Relaxed structures from a DFT study of the etch step (*Si)GeCl3 + Cl(g) → *Si• + GeCl4(g) (Cl• breaking the last Ge-Si back bond, from the Ge side; once the site has reacted with 2 Cl2) on Si0.5Ge0.5(100)-(2×1), with one Cl on each dimer atom

They can include metastable forms and reference structures, such as a clean host or a free molecule. Learned potentials proposed many of the starting structures, and made any amorphous part.

A slab (Cl13Ge28H16Si28, net moment 1 μB), relaxed in r2SCAN+rVV10 with the first 32 atoms held:
85
Lattice="11.0667 0 0 0 11.0667 0 0 0 27.5" pbc="T T F"
H 3.596 0.844 6.008
H 9.13 0.837 6.005
H 4.705 1.918 6.013
H 10.255 1.961 6.027
H 0.814 3.578 6.035
H 6.37 3.603 6.013
H 1.926 4.693 6.019
H 7.489 4.716 6.039
H 9.122 6.337 6.039
H 3.593 6.367 6
H 4.722 7.495 6.027
H 10.248 7.492 6.04
H 0.82 9.111 6.042
H 6.348 9.117 6.04
H 1.931 10.231 6.012
H 7.464 10.232 6.009
Ge 2.767 0 6.954
Ge 8.3 0 6.954
Si 0 2.767 6.954
Ge 5.533 2.767 6.954
Ge 2.767 5.533 6.954
Si 8.3 5.533 6.954
Si 0 8.3 6.954
Si 5.533 8.3 6.954
Si 1.383 1.383 8.337
Ge 6.917 1.383 8.337
Si 4.15 4.15 8.337
Ge 9.683 4.15 8.337
Si 1.383 6.917 8.337
Si 6.917 6.917 8.337
Ge 4.15 9.683 8.337
Ge 9.683 9.683 8.337
Si 2.737 2.805 9.661
Si 0.046 5.534 9.71
Ge 5.544 5.516 9.7
Ge 2.67 8.319 9.723
Si 8.274 8.307 9.685
Si 5.586 11.036 9.708
Ge 11.063 0.022 9.756
Ge 8.335 2.743 9.808
Ge 4.168 1.395 10.948
Ge 9.699 6.965 11.03
Si 1.356 4.115 11.101
Si 6.973 4.215 11.099
Ge 4.058 6.883 11.067
Si 1.341 9.711 11.147
Si 9.708 1.328 11.223
Ge 6.955 9.662 11.181
Si 2.812 0.022 12.323
Ge 5.598 2.763 12.358
Si 8.344 5.623 12.423
Si 5.417 8.259 12.394
Si 0.047 2.701 12.496
Ge 2.711 5.484 12.563
Ge 10.993 8.349 12.587
Ge 8.406 11.015 12.766
Si 6.721 6.825 13.684
Si 4.137 9.738 13.711
Si 1.553 1.364 13.772
Ge 9.667 4.127 13.77
Ge 4.222 4.08 13.864
Ge 6.876 1.416 13.969
Ge 1.334 6.95 13.979
Si 9.911 9.76 14.284
Si 5.044 0.374 15.047
Cl 7.007 8.43 15.011
Ge 3.406 2.176 15.089
Ge 7.749 3.382 15.132
Si 5.989 5.081 15.056
Ge 2.403 8.85 15.091
Si 10.937 5.508 15.187
Si 0.812 10.737 15.161
Cl 9.327 6.368 16.159
Cl 0.929 4.467 16.571
Ge 9.267 9.226 16.677
Cl 8.768 0.3 16.922
Cl 5.603 5.72 16.947
Cl 0.914 0.602 16.985
Cl 3.209 8.249 16.998
Cl 5.401 10.902 16.978
Cl 3.477 2.706 17.192
Cl 8.215 3.292 17.235
Cl 0.015 8.7 17.722
Cl 7.82 8.448 18.076
Cl 9.317 0.69 19.533

A slab (Cl13Ge28H16Si28, net moment 1 μB), relaxed in r2SCAN+rVV10 with the first 32 atoms held:
85
Lattice="11.0667 0 0 0 11.0667 0 0 0 27.5" pbc="T T F"
H 3.596 0.844 6.008
H 9.13 0.837 6.005
H 4.705 1.918 6.013
H 10.255 1.961 6.027
H 0.814 3.578 6.035
H 6.37 3.603 6.013
H 1.926 4.693 6.019
H 7.489 4.716 6.039
H 9.122 6.337 6.039
H 3.593 6.367 6
H 4.722 7.495 6.027
H 10.248 7.492 6.04
H 0.82 9.111 6.042
H 6.348 9.117 6.04
H 1.931 10.231 6.012
H 7.464 10.232 6.009
Ge 2.767 0 6.954
Ge 8.3 0 6.954
Si 0 2.767 6.954
Ge 5.533 2.767 6.954
Ge 2.767 5.533 6.954
Si 8.3 5.533 6.954
Si 0 8.3 6.954
Si 5.533 8.3 6.954
Si 1.383 1.383 8.337
Ge 6.917 1.383 8.337
Si 4.15 4.15 8.337
Ge 9.683 4.15 8.337
Si 1.383 6.917 8.337
Si 6.917 6.917 8.337
Ge 4.15 9.683 8.337
Ge 9.683 9.683 8.337
Si 2.737 2.805 9.661
Si 0.046 5.535 9.71
Ge 5.544 5.515 9.699
Ge 2.669 8.32 9.723
Si 8.273 8.308 9.686
Si 5.587 11.036 9.708
Ge 11.063 0.022 9.757
Ge 8.336 2.743 9.807
Ge 4.169 1.395 10.948
Ge 9.699 6.965 11.031
Si 1.355 4.115 11.1
Si 6.973 4.213 11.097
Ge 4.059 6.883 11.064
Si 1.339 9.71 11.149
Si 9.708 1.329 11.224
Ge 6.957 9.664 11.183
Si 2.811 0.023 12.323
Ge 5.602 2.76 12.36
Si 8.344 5.62 12.419
Si 5.416 8.259 12.391
Si 0.045 2.704 12.498
Ge 2.715 5.482 12.557
Ge 10.989 8.349 12.593
Ge 8.409 11.018 12.771
Si 6.721 6.822 13.676
Si 4.137 9.737 13.71
Si 1.555 1.37 13.771
Ge 9.664 4.129 13.774
Ge 4.224 4.08 13.861
Ge 6.878 1.417 13.977
Ge 1.338 6.944 13.971
Si 9.91 9.764 14.292
Si 5.043 0.373 15.048
Cl 7.023 8.431 14.994
Ge 3.409 2.178 15.09
Ge 7.745 3.387 15.14
Si 5.987 5.087 15.054
Ge 2.4 8.846 15.085
Si 10.942 5.507 15.184
Si 0.816 10.738 15.152
Cl 9.361 6.392 16.172
Cl 0.938 4.452 16.556
Ge 9.223 9.312 16.688
Cl 5.586 5.739 16.938
Cl 8.777 0.342 16.96
Cl 0.95 0.569 16.989
Cl 3.173 8.258 17.009
Cl 5.394 10.892 16.977
Cl 3.484 2.706 17.194
Cl 8.206 3.33 17.248
Cl 11.044 8.712 17.779
Cl 7.796 8.461 18.064
Cl 10.747 10.186 20.032

A slab (Cl9Ge27H16Si28), relaxed in r2SCAN+rVV10 with the first 32 atoms held:
80
Lattice="11.0667 0 0 0 11.0667 0 0 0 27.5" pbc="T T F"
H 3.596 0.844 6.008
H 9.13 0.837 6.005
H 4.705 1.918 6.013
H 10.255 1.961 6.027
H 0.814 3.578 6.035
H 6.37 3.603 6.013
H 1.926 4.693 6.019
H 7.489 4.716 6.039
H 9.122 6.337 6.039
H 3.593 6.367 6
H 4.722 7.495 6.027
H 10.248 7.492 6.04
H 0.82 9.111 6.042
H 6.348 9.117 6.04
H 1.931 10.231 6.012
H 7.464 10.232 6.009
Ge 2.767 0 6.954
Ge 8.3 0 6.954
Si 0 2.767 6.954
Ge 5.533 2.767 6.954
Ge 2.767 5.533 6.954
Si 8.3 5.533 6.954
Si 0 8.3 6.954
Si 5.533 8.3 6.954
Si 1.383 1.383 8.337
Ge 6.917 1.383 8.337
Si 4.15 4.15 8.337
Ge 9.683 4.15 8.337
Si 1.383 6.917 8.337
Si 6.917 6.917 8.337
Ge 4.15 9.683 8.337
Ge 9.683 9.683 8.337
Ge 0.016 0.029 9.748
Si 2.728 2.804 9.674
Si 0.055 5.51 9.703
Ge 5.543 5.528 9.716
Ge 2.731 8.285 9.742
Si 8.259 8.302 9.679
Si 5.546 11.049 9.713
Ge 8.324 2.765 9.766
Ge 4.116 1.382 10.999
Ge 9.657 6.895 10.983
Si 9.756 1.441 11.147
Si 1.384 4.133 11.138
Si 6.946 4.177 11.08
Si 1.367 9.684 11.106
Ge 4.148 6.902 11.186
Ge 6.914 9.667 11.155
Ge 5.526 2.797 12.383
Si 8.305 5.554 12.398
Ge 10.989 8.296 12.431
Si 2.769 11.044 12.383
Ge 8.372 0.08 12.509
Si 0.062 2.751 12.561
Ge 2.742 5.493 12.628
Si 5.52 8.276 12.59
Ge 9.66 4.193 13.842
Si 6.852 6.749 13.766
Si 4.106 9.722 13.816
Si 9.778 9.789 13.843
Si 1.478 1.299 13.858
Ge 6.871 1.421 13.877
Ge 4.222 4.08 14.01
Ge 1.28 6.969 13.951
Si 5.128 0.339 15.059
Ge 7.776 3.309 15.134
Ge 2.25 8.886 15.114
Cl 8.369 8.888 15.108
Si 0.505 10.635 15.099
Ge 3.39 2.055 15.16
Si 6.066 5.08 15.161
Si 10.971 5.555 15.279
Cl 1.169 4.321 16.313
Cl 9.822 6.46 16.708
Cl 5.708 10.792 16.926
Cl 11.014 0.073 17.003
Cl 5.604 5.658 17.073
Cl 8.342 2.82 17.164
Cl 2.743 8.385 17.16
Cl 3.145 2.161 17.317

A slab (Cl9Ge27H16Si28, net moment 1 μB), relaxed in r2SCAN+rVV10 with the first 32 atoms held:
80
Lattice="11.0667 0 0 0 11.0667 0 0 0 27.5" pbc="T T F"
H 3.596 0.844 6.008
H 9.13 0.837 6.005
H 4.705 1.918 6.013
H 10.255 1.961 6.027
H 0.814 3.578 6.035
H 6.37 3.603 6.013
H 1.926 4.693 6.019
H 7.489 4.716 6.039
H 9.122 6.337 6.039
H 3.593 6.367 6
H 4.722 7.495 6.027
H 10.248 7.492 6.04
H 0.82 9.111 6.042
H 6.348 9.117 6.04
H 1.931 10.231 6.012
H 7.464 10.232 6.009
Ge 2.767 0 6.954
Ge 8.3 0 6.954
Si 0 2.767 6.954
Ge 5.533 2.767 6.954
Ge 2.767 5.533 6.954
Si 8.3 5.533 6.954
Si 0 8.3 6.954
Si 5.533 8.3 6.954
Si 1.383 1.383 8.337
Ge 6.917 1.383 8.337
Si 4.15 4.15 8.337
Ge 9.683 4.15 8.337
Si 1.383 6.917 8.337
Si 6.917 6.917 8.337
Ge 4.15 9.683 8.337
Ge 9.683 9.683 8.337
Ge 0.017 0.025 9.748
Si 2.729 2.804 9.672
Si 0.057 5.512 9.702
Ge 5.541 5.529 9.716
Si 8.259 8.302 9.677
Si 5.548 11.048 9.711
Ge 8.325 2.763 9.765
Ge 2.722 8.289 9.755
Ge 4.113 1.378 10.994
Ge 9.655 6.891 10.98
Si 9.757 1.438 11.141
Si 1.387 4.134 11.132
Si 6.939 4.168 11.077
Si 1.345 9.678 11.128
Ge 4.153 6.909 11.189
Ge 6.917 9.669 11.151
Ge 5.522 2.79 12.384
Si 8.308 5.543 12.385
Si 2.771 11.041 12.385
Ge 8.377 0.078 12.506
Si 0.071 2.745 12.549
Ge 10.95 8.289 12.466
Ge 2.743 5.496 12.623
Si 5.536 8.278 12.591
Ge 9.667 4.18 13.822
Si 6.9 6.774 13.766
Si 4.116 9.722 13.817
Si 1.504 1.321 13.855
Ge 6.875 1.418 13.875
Si 9.764 9.817 13.89
Ge 4.228 4.09 14.006
Ge 1.282 6.966 13.951
Si 5.123 0.351 15.061
Ge 7.784 3.308 15.124
Si 6.078 5.09 15.145
Ge 2.259 8.883 15.108
Si 0.535 10.658 15.093
Ge 3.401 2.084 15.16
Si 10.957 5.555 15.262
Cl 8.381 9.166 15.305
Cl 1.116 4.343 16.362
Cl 9.736 6.498 16.604
Cl 5.662 10.822 16.945
Cl 0.002 0.088 17.006
Cl 5.643 5.664 17.064
Cl 8.35 2.82 17.153
Cl 2.744 8.38 17.155
Cl 3.147 2.204 17.315

A slab (Cl9Ge27H16Si28, net moment 1 μB), relaxed in r2SCAN+rVV10 with the first 32 atoms held:
80
Lattice="11.0667 0 0 0 11.0667 0 0 0 27.5" pbc="T T F"
H 3.596 0.844 6.008
H 9.13 0.837 6.005
H 4.705 1.918 6.013
H 10.255 1.961 6.027
H 0.814 3.578 6.035
H 6.37 3.603 6.013
H 1.926 4.693 6.019
H 7.489 4.716 6.039
H 9.122 6.337 6.039
H 3.593 6.367 6
H 4.722 7.495 6.027
H 10.248 7.492 6.04
H 0.82 9.111 6.042
H 6.348 9.117 6.04
H 1.931 10.231 6.012
H 7.464 10.232 6.009
Ge 2.767 0 6.954
Ge 8.3 0 6.954
Si 0 2.767 6.954
Ge 5.533 2.767 6.954
Ge 2.767 5.533 6.954
Si 8.3 5.533 6.954
Si 0 8.3 6.954
Si 5.533 8.3 6.954
Si 1.383 1.383 8.337
Ge 6.917 1.383 8.337
Si 4.15 4.15 8.337
Ge 9.683 4.15 8.337
Si 1.383 6.917 8.337
Si 6.917 6.917 8.337
Ge 4.15 9.683 8.337
Ge 9.683 9.683 8.337
Si 2.727 2.801 9.672
Si 0.051 5.507 9.702
Ge 5.552 5.518 9.709
Ge 2.729 8.289 9.721
Si 8.258 8.302 9.678
Si 5.548 11.046 9.712
Ge 0.005 0.037 9.755
Ge 8.324 2.774 9.8
Ge 4.118 1.382 10.994
Ge 9.667 6.906 10.982
Si 1.362 4.109 11.131
Si 6.952 4.215 11.127
Ge 4.119 6.878 11.133
Si 1.389 9.695 11.078
Si 9.727 1.407 11.194
Ge 6.902 9.652 11.154
Ge 5.546 2.774 12.381
Ge 11.042 8.296 12.394
Si 2.76 11.06 12.387
Si 8.315 5.631 12.457
Si 5.451 8.263 12.522
Si 0.038 2.747 12.582
Ge 2.745 5.461 12.587
Ge 8.369 11.061 12.576
Si 6.792 6.851 13.833
Si 4.101 9.724 13.8
Si 1.457 1.292 13.878
Ge 6.88 1.402 13.892
Ge 9.657 4.225 13.871
Ge 1.332 6.957 13.9
Si 9.834 9.695 13.851
Ge 4.195 4.036 13.975
Si 5.114 0.342 15.06
Ge 7.765 3.313 15.136
Si 6.004 5.044 15.136
Ge 2.264 8.868 15.095
Si 0.503 10.596 15.099
Ge 3.368 2.052 15.157
Cl 7.437 8.269 15.23
Si 11.013 5.605 15.259
Cl 1.144 4.367 16.36
Cl 9.952 6.717 16.606
Cl 5.673 10.849 16.949
Cl 11.049 0.041 17.016
Cl 5.578 5.62 17.052
Cl 2.785 8.345 17.129
Cl 8.331 2.873 17.176
Cl 3.151 2.214 17.312
